TM run on triclinic O16 Ti3 W5 [P1, No. 1] (remark: doubtful: it includes the strain energy of another functional's geometry) finished: ΔE_mix vs. P21/c TiO₂ and P21/c WO₂ = 2.475 meV/atom